Simulation summary

* Li7Mn9Rh7O32 (space group Cm): r2SCAN+U ΔV/V0 on Li insertion (V0 = volume of the Li-free host) -0.1 %, V_avg for 100% Li extraction 4.58 V, average lithium binding energy 4.58 eV, E_hull of the fully Li-depleted phase (that phase excluded from the hull) 163 meV per atom, largest strain induced by complete lithium deinsertion 0.3 %